| formula | case | method | remark | ¹⁷O quadrupolar coupling constant C_Q [MHz] |
|---|---|---|---|---|
| underdense amorphous InGaZnO₄ of density 4.75 g/cm³ | O atom (bonded to 2 In and 2 Zn at 1.88 to 2.28 Å), defect-free, quenched sample 6 | HSE06 on r2SCAN geometries | such values missed their lab check; a learned potential made the glass | 2.44 |